Simulation summary

r2SCAN predicts that Ca2MgPd4Ge3 (P-4m2, tetragonal) has a mean Bader basin volume (Ca) of 14.0 Å³, a mean Bader basin volume (Mg) of 6.4 Å³, a mean Bader basin volume (Pd) of 23.9 Å³ and a mean Bader basin volume (Ge) of 20.1 Å³. r2SCAN predicts that Pt5Bi2 (C2/c, monoclinic) has a mean Bader basin volume (Pt) of 19.3 Å³ and a mean Bader basin volume (Bi) of 20.8 Å³. r2SCAN+U gives Rb2Cu3CrF12 (C2/m, monoclinic) a mean Bader basin volume (Rb) of 29.3 Å³, a mean Bader basin volume (Cu) of 9.1 Å³, a mean Bader basin volume (Cr) of 6.3 Å³ and a mean Bader basin volume (F) of 14.7 Å³. r2SCAN gives Y4Ru2Pd (R-3m) a mean Bader basin volume (Y) of 16.8 Å³, a mean Bader basin volume (Ru) of 33.2 Å³ and a mean Bader basin volume (Pd) of 24.1 Å³. r2SCAN+U+rVV10 gives C14H26MnO20S2 (P-1, triclinic) a mean Bader basin volume (Mn) of 10.2 Å³, a mean Bader basin volume (H) of 2.8 Å³, a mean Bader basin volume (C) of 9.2 Å³, a mean Bader basin volume (O) of 17.8 Å³ and a mean Bader basin volume (S) of 5.3 Å³. r2SCAN gives V9Se8 (P1, triclinic) a mean Bader basin volume (V) of 11.6 Å³ and a mean Bader basin volume (Se) of 27.0 Å³. r2SCAN predicts that Zn(AsF6)F (Imma, orthorhombic) has a mean Bader basin volume (Zn) of 8.9 Å³, a mean Bader basin volume (As) of 5.0 Å³ and a mean Bader basin volume (F) of 14.6 Å³. r2SCAN gives ordered Ta0.5Nb0.5Ga (Pmc2_1, orthorhombic) a mean Bader basin volume (Ta) of 16.7 Å³, a mean Bader basin volume (Nb) of 15.8 Å³ and a mean Bader basin volume (Ga) of 16.5 Å³. r2SCAN+rVV10 predicts that C10H10OS (P-1, triclinic) has a mean Bader basin volume (C) of 11.2 Å³, a mean Bader basin volume (H) of 6.1 Å³, a mean Bader basin volume (O) of 13.3 Å³ and a mean Bader basin volume (S) of 25.6 Å³. r2SCAN predicts that LaCuSb (P-6m2) has a mean Bader basin volume (La) of 24.0 Å³, a mean Bader basin volume (Cu) of 19.5 Å³ and a mean Bader basin volume (Sb) of 31.2 Å³. r2SCAN gives Li2Mg2PdCuSn2 (P-4m2, tetragonal) a mean Bader basin volume (Li) of 3.5 Å³, a mean Bader basin volume (Mg) of 6.5 Å³, a mean Bader basin volume (Pd) of 28.1 Å³, a mean Bader basin volume (Cu) of 21.7 Å³ and a mean Bader basin volume (Sn) of 31.5 Å³. r2SCAN gives PrMoO4Br (P-1) a mean Bader basin volume (Pr) of 17.6 Å³, a mean Bader basin volume (Mo) of 11.0 Å³, a mean Bader basin volume (O) of 17.0 Å³ and a mean Bader basin volume (Br) of 38.2 Å³. r2SCAN gives Ba2Ga5Sn3 (P-4m2, tetragonal) a mean Bader basin volume (Ba) of 28.2 Å³, a mean Bader basin volume (Ga) of 23.6 Å³ and a mean Bader basin volume (Sn) of 30.1 Å³. r2SCAN predicts that Ba3Co4Ga4 (I-42m, tetragonal) has a mean Bader basin volume (Ba) of 26.1 Å³, a mean Bader basin volume (Co) of 16.4 Å³ and a mean Bader basin volume (Ga) of 23.8 Å³. r2SCAN predicts that Ti3Rh2Pt2 (C2/m, monoclinic) has a mean Bader basin volume (Ti) of 9.3 Å³, a mean Bader basin volume (Rh) of 18.4 Å³ and a mean Bader basin volume (Pt) of 20.3 Å³. r2SCAN gives Au7In3 (P-1, triclinic) a mean Bader basin volume (Au) of 21.0 Å³ and a mean Bader basin volume (In) of 16.9 Å³. r2SCAN gives K4Rh3IrSe8 (R-3m, rhombohedral) a mean Bader basin volume (K) of 20.7 Å³, a mean Bader basin volume (Rh) of 16.5 Å³, a mean Bader basin volume (Ir) of 18.6 Å³ and a mean Bader basin volume (Se) of 26.8 Å³. r2SCAN+rVV10 gives RbCeCdS3 (Cmcm, orthorhombic) a mean Bader basin volume (Rb) of 28.7 Å³, a mean Bader basin volume (Ce) of 20.3 Å³, a mean Bader basin volume (Cd) of 19.1 Å³ and a mean Bader basin volume (S) of 34.0 Å³. r2SCAN+rVV10 predicts that Na3AlSe3 (P2_1/c, monoclinic) has a mean Bader basin volume (Na) of 10.1 Å³, a mean Bader basin volume (Al) of 5.9 Å³ and a mean Bader basin volume (Se) of 45.6 Å³. r2SCAN+rVV10 gives RaCmCl5 (C2/c, monoclinic) a mean Bader basin volume (Ra) of 29.5 Å³, a mean Bader basin volume (Cm) of 18.4 Å³ and a mean Bader basin volume (Cl) of 28.1 Å³. r2SCAN gives FeNiCu2 (R3m, rhombohedral) a mean Bader basin volume (Fe) of 11.1 Å³, a mean Bader basin volume (Ni) of 11.4 Å³ and a mean Bader basin volume (Cu) of 11.4 Å³. r2SCAN gives Sr3Pd4P4 (Pmmm) a mean Bader basin volume (Sr) of 17.5 Å³, a mean Bader basin volume (Pd) of 20.6 Å³ and a mean Bader basin volume (P) of 20.7 Å³. r2SCAN+rVV10 gives Cs4MgCl6 (R-3c) a mean Bader basin volume (Cs) of 37.7 Å³, a mean Bader basin volume (Mg) of 5.7 Å³ and a mean Bader basin volume (Cl) of 34.0 Å³. r2SCAN predicts that SrZrP2 (R-3m, rhombohedral) has a mean Bader basin volume (Sr) of 18.4 Å³, a mean Bader basin volume (Zr) of 14.0 Å³ and a mean Bader basin volume (P) of 30.0 Å³.